Computed values

Within r²SCAN with HSE06 band edges, Ti on the Nb site in ferroelectric lithium metaniobate [R3c] (remark: such peaks were too low in GaN; this method missed its lab check on levels) is found to have an emission peak if radiative (electron capture at charge 0) of 2.78 eV.
W on the Ti site in lead zirconate titanate 50/50 [R3m] was studied in r²SCAN with HSE06 band edges (remark: a charge may not be stable; such peaks were too low in GaN), where its emission peak if radiative (hole capture at charge +1) equals 2.22 eV.
Ti in an interstitial position in zincblende aluminium arsenide [F-43m] was studied in r²SCAN with HSE06 band edges (remark: a lower state may be missing; such peaks were too low in GaN), where its emission peak if radiative (electron capture at charge +2) equals 1.30 eV.
As on Mo's site in 3R-MoS2 [R3m] was studied in r²SCAN+rVV10 with HSE06 band edges (remark: such peaks were too low in GaN; this method missed its lab check on levels), where its emission peak if radiative (electron capture at charge 0) equals 1.08 eV.
W on Si's site in 3C-SiC [F-43m] was studied in r²SCAN with HSE06 band edges (remark: such peaks were too low in GaN), where its emission peak if radiative (hole capture at charge +1) equals 1.02 eV.
Zr on the B site in hexagonal boron nitride was studied in r²SCAN+rVV10 with HSE06 band edges (remark: such peaks were too low in GaN; this method missed its lab check on levels), where its emission peak if radiative (hole capture at charge 0) equals 3.19 eV.
Within r²SCAN with HSE06 band edges, Ag in an interstitial position in α-quartz silicon(IV) oxide (remark: a lower state may be missing; such peaks were too low in GaN) is found to have an emission peak if radiative (hole capture at charge -1) of 4.81 eV.
Within r²SCAN with HSE06 band edges, interstitial Ti in HfO2 [P42/nmc] (remark: a lower state may be missing; a charge may not be stable; such peaks were too low in GaN) is found to have an emission peak if radiative (hole capture at charge +3) of 2.27 eV.